Calculated properties

the step from cyclo[C(CH₂CH₃)CH(O)CHCHCH]* and O* (initial state) to cyclo[C(CHCH₃)CH(O)CHCHCH]* and OH* (final state) on the Rh(100) facet was studied in RPBE//rev-vdW-DF2, where its activation barrier from the separately adsorbed reactants equals 0.86 eV.
An Y-for-Ta substitution (Y(Ta)) in B2 Ta1 (P6/mmm) was studied in PBEsol on r2SCAN geometries (remark: not checked against measurements), where its solution energy (against bulk Y and bulk Ta) equals -0.22 eV.
Vacancy-mediated migration of Cd in N1 V1 (P-6m2) (on the N sublattice, in a pair with one N vacancy) was studied in PBEsol on r2SCAN geometries (remark: the same calculation in r2SCAN missed its lab check; a structure wasn't relaxed in its final electronic state; an upper bound), where its activation energy of diffusion at a fixed vacancy concentration equals 2.29 eV.
Within LC-ωPBE-D3(BJ)/SMD//B3LYP-D4, the aqueous cleavage of the Si-O bond of Si(CF3)(OH)2-OSiH3 (a cluster model of a low-k film or a silane's monolayer) by acid hydrolysis with H3O⁺ (3 further explicit waters, etchant at 1 mol/L, associative path) (remark: this method missed its lab check; probably too high, as the hydronium must stay beside the bond) is found to have a Gibbs energy barrier at 25 °C (largest rise from the reactants or any minimum reached first) of 87.1 kJ/mol and a log10 of the Eyring rate per bond in s⁻¹ (25 °C, 1 mol/L of etchant) of -2.5.
SiH₂I₂ adsorption on clean P4_2/mnm TiO₂(110) (molecularly adsorbed at 0.87 per nm²) was studied in r2SCAN+rVV10 (remark: at best metastable, as a reacted form is lower in r2SCAN+rVV10), where its deformation energy of the surface equals 0.08 eV, its deformation energy of the adsorbate equals 0.03 eV, its interaction energy of the deformed adsorbate and surface equals -1.01 eV, its nonlocal dispersion term of the adsorption energy equals -0.48 eV, its zero-point energy change on adsorption equals 0.01 eV and its highest harmonic wavenumber of the adsorbate equals 2303 cm-1.
Within a mean-field microkinetic model on rev-vdW-DF2 (worse than guessing on published processes), thermal ALD of RuAl on Al-terminated RuAl(100) from RuCp2, then Al(N(CH3)2)3, then H2 (doses: 10 Pa for 2 s then 100 Pa for 10 s then 100 Pa for 10 s, with 5 s purges) (remark: this model missed its lab check; the model has no sink for the precursor's carbon, so any that stays limits growth; the cycles deposit an excess of the co-reactant's metal, with solid C favoured; the co-reactant alone keeps depositing its own metal) is found to have a net Al growth per cycle (300 °C) of 11 atoms/nm² and a net Ru growth per cycle (400 °C) of 0.020 atoms/nm².
Within DFT-r2SCAN, the H–vacancy complex (Hᵢ–V(Al)) in rhombohedral perovskite LaAlO₃ (charge -2, atom: Al with 6 O at 1.81 to 1.93 Å, 3.8 Å from the defect) is found to have a Bader charge of Al (ground state) of 2.51 e and a change in the Bader charge of Al (from the perfect crystal) of -0.01 e.
Within binary-encounter-Bethe (BEB) theory on G0W0 levels//ωB97X-D3(BJ), gaseous GaMe3(NMe3) (name: trimethyl(trimethylamine)gallium) (remark: not checked against measurements) is found to have a total electron-impact ionization cross section at 10 eV of 0.328 Å², a total electron-impact ionization cross section at 12 eV of 1.15 Å², a total electron-impact ionization cross section at 15 eV of 3.55 Å², a total electron-impact ionization cross section at 20 eV of 9.09 Å², a total electron-impact ionization cross section at 30 eV of 17.1 Å² and a total electron-impact ionization cross section at 50 eV of 23.4 Å².
Within DFT-r2SCAN, a recoiling Sb atom in Sb2Te3 (tetradymite structure, bonded to 6 Te, 140-atom cell at 0 K, at r2SCAN+rVV10's lattice, kicked about 3° off [000-1], 49° from pointing at a bonded neighbour, on a line that passes 2.3 Å from the Sb atom 4.0 Å ahead, one trajectory after a recoil of 5.76 eV) (remark: not checked against measurements) is found to have a potential energy over the perfect crystal's (at the trajectory's highest frame) of 4.82 eV.
NiAl(100)-Al surface carrying an atomic O adlayer (surface cell area 1.0 nm²) was studied in rev-vdW-DF2, where its work function (1.0 per nm²) equals 4.42 eV and its mean Bader charge per adsorbate (1.0 per nm²) equals -1.65 e.
an O vacancy with added 2 H near the interface of SiO2 on Si(001) (model 2) (5.2 Å deep in a-SiO₂, measured from interface 1) was studied in HISS (remark: one site in one model; shallow levels aren't counted), where its stable charge across the gap of Si equals 0.00 e.
Within DFT-r2SCAN, an N vacancy with added OH near the interface of Al2O3 on GaN(0001) (Al₂O₃/GaN interface 1, gallium-polar (0001) orientation of the GaN, 1.5 Å into the GaN) (remark: one site in one model; the defect moves or rebonds away from this site; includes a wider rearrangement of the stack; the passivant doesn't stay bonded at the defect; not checked against measurements) is found to have a passivation reaction energy (negative if exothermic) exchanging atoms with O2 molecules and H2 molecules (Fermi level at mid-gap of GaN) of -3.04 eV and a passivation reaction energy (negative if exothermic) from H2O, releasing 1/2 H2 (Fermi level at mid-gap of GaN) of -0.56 eV.
Within ωB97M-V/SMD//B3LYP-D4 with no outer waters, [CeF₃(OH)(H₂O)₃] in water (pentagonal bipyramid, spin multiplicity 1) is found to have an intrinsic atomic orbital charge on Ce of 1.36 e, a mean intrinsic atomic orbital charge per F ligand of -0.51 e, an intrinsic atomic orbital charge on the hydroxide ligand of -0.34 e, a mean intrinsic atomic orbital charge per water ligand of 0.17 e and an intrinsic atomic orbital charge on the most positive H of 0.430 e.
C1 Si1 (F-43m) (compressed along the [100] axis, cell otherwise free to relax) was studied in DFT-r2SCAN, where its transverse strain (perpendicular to the load and to [010], at 12% compressive strain) equals 3.8 %, its transverse strain (perpendicular to the load and to [010], at 14% compressive strain) equals 4.5 %, its transverse strain (perpendicular to the load and to [010], at 16% compressive strain) equals 5.3 %, its transverse strain (perpendicular to the load and to [010], at 18% compressive strain) equals 6.0 %, its transverse strain (perpendicular to the load and to [010], at 20% compressive strain) equals 6.8 % and its transverse strain (perpendicular to the load and to [010], at 22% compressive strain) equals 7.6 %.
An O atom (bonded to 3 Zr at 2.02 to 2.52 Å; 4.4 Å into the amorphous ZrO2 from the electrode's outer plane) in a stack of a-ZrO₂ with Pt(111) top and bottom electrodes was studied in DFT-r2SCAN (remark: one small model of the interface), where its Bader charge of O (ground state) equals -1.28 e and its gain of electrons on the atom with a core hole (in the bands within about 1 eV of the Fermi level) equals 0.00.
The W interstitial (Wᵢ) in O4 Si1 Zr1 (I4₁/amd) was studied in G0W0 from r2SCAN + r2SCAN relaxation energies (remark: a lower state may be missing; spin-orbit coupling matters here, and is left out; less sure for a partly filled d or f shell; an unsure finite-size correction; a charge may not be stable; the host's gap may be too narrow; not converged with the cell's size; not checked against measurements), where its transition level above valence band (+5/+4) equals 2.73 eV.
An O atom (neighbours In at 2.08 Å (which has 5 O), In at 2.14 Å (5 O), In at 2.20 Å (6 O), Zn at 2.28 Å (5 O); 3.66 Å from the defect) at an O vacancy holding two H (charge 0; as two H on metals; the missing O was bonded to 3 In; nearest metals In at 1.8 Å, In at 2.2 Å, In at 2.3 Å, In at 3.1 Å and In at 3.3 Å) in amorphous In-Zn oxide (In:Zn = 5:1) was studied in LAK ΔSCF on r2SCAN geometries (remark: not checked against measurements; a learned potential made the glass; includes a lasting rearrangement of the glass), where its core-level O 1s binding-energy shift (relative to its element's mean in the defect-free film) equals -0.31 eV.
The recoil ejection of Mo from the surface of clean Mo(100) surface after addition of 2.5 N/nm² (out-of-plane outward kick to Mo, surface bonds 9 Mo-Mo and 2 Mo-N, 0.47 Å below the highest atom, 0.79 nm² cell, T 0 K) was studied in r2SCAN molecular dynamics (remark: not checked against measurements; r2SCAN probably overstates the slab's magnetism), where its outward kinetic energy left to the Mo once it has escaped (estimated after a recoil of 9.866 eV) equals 3.25 eV.
Within G0W0@ωB97X-D3(BJ)//ωB97X-D3(BJ), gaseous PBr3 (name: phosphorus tribromide) is found to have a binding energy of occupied level 1 (counted from the highest, with levels of like energy grouped) of 9.9 eV, a binding energy of occupied level 2 (counted from the highest, with levels of like energy grouped) of 10.6 eV, a binding energy of occupied level 3 (counted from the highest, with levels of like energy grouped) of 10.9 eV, a binding energy of occupied level 4 (counted from the highest, with levels of like energy grouped) of 11.8 eV, a binding energy of occupied level 5 (counted from the highest, with levels of like energy grouped) of 13.3 eV and a binding energy of occupied level 6 (counted from the highest, with levels of like energy grouped) of 14.2 eV.
The ligand transfer F* + AlCl(CH3)2 → Cl* + AlF(CH3)2, which hands Cl to a top Zr atom (originally bonded to 5 F and 3 O; already with 2 Cl in place of as many F) on surface-fluorinated monoclinic ZrO₂(-111) (F coverage: 18.0 atoms/nm²) (1.33 nm² surface cell) was studied in HSE06-D3(BJ)//r2SCAN+rVV10 (remark: not checked against measurements; the starting surface has a lower form; the surface is metastable, as it has a lower form), where its energy of the most strongly bound state found (relative to the separated reactants) equals -1.88 eV.
the aqueous cleavage of the Si-H bond of SiH-H on an edge of a ten-atom cage cut from silicon and capped with H, as on a (100) face (a cluster model of silicon) by acid hydrolysis with H3O⁺ (adduct-free direct pathway, 1 M etchant, 3 added explicit waters) was studied in ωB97M-V/SMD//B3LYP-D4 (remark: this method missed its lab check; probably too high, as the hydronium must stay beside the bond), where its gas-phase electronic part of the Gibbs energy barrier at 25 °C equals 54.6 kJ/mol, its continuum solvation part of the Gibbs energy barrier at 25 °C equals 24.4 kJ/mol, its zero-point part of the Gibbs energy barrier at 25 °C equals -0.7 kJ/mol, its thermal enthalpy part of the Gibbs energy barrier at 25 °C equals -1.0 kJ/mol and its entropic (-TΔS) part of the Gibbs energy barrier at 25 °C equals 57.7 kJ/mol.
the reaction Ta(CH3C(CH2)(CH3)N)* → Ta* + CH3C(CH2)(CH3)N* on Si-terminated TaSi2(10-12) precovered with 15.7 Si per nm² (surface cell area 1.53 nm²) was studied in optB88-vdW//rev-vdW-DF2 (remark: this method puts whole depositions too far uphill; the surface itself rearranges; the layer rearranges into a lower form than its reference; an adsorbed state may be short-lived; the layer has a lower arrangement that the search missed; the layer is metastable), where its reaction energy (each species adsorbed separately) equals 0.23 eV.
Within harmonic transition-state theory on r2SCAN+rVV10//rev-vdW-DF2, the reaction Ru(tmm)(CO)3* → Ru(tmm)(CO)2* + CO* on Ru(10-15) precovered with 2.4 tmm per nm² (1.69 nm² cell, tmm: trimethylenemethane) (remark: the same calculation in rev-vdW-DF2 missed its lab check on clean surfaces' barriers; a ligand is bound by another atom than usual; may be too fast, as any rise to the separated fragments isn't counted) is found to have a log10 of the forward rate constant in s⁻¹ (200 °C) of 12.5, a log10 of the forward rate constant in s⁻¹ (300 °C) of 12.6 and a log10 of the forward rate constant in s⁻¹ (400 °C) of 12.6.
the gas-phase oxidative addition Rh(EtCp)(CO) + CH3OH → RhH(CH3O)(EtCp)(CO) was studied in PW6B95-D3(BJ)//ωB97X-D3(BJ) (remark: the same calculation in ωB97M-V missed its lab check on activation energies), where its activation enthalpy at 298 K (from separated reactants, singlet path) equals 10.5 kJ/mol.